DFT results

We ran PBE0@PBE on AlBIn4N6 (space group #156) and found that its theoretical smallest direct gap is 1.734 eV.
When Sr2TiRuO6 (space group I4/m) is calculated with DFT-PBEsol (remark: doubtful: it includes the strain energy of another functional's geometry), the formation energy is -2.70 eV per atom.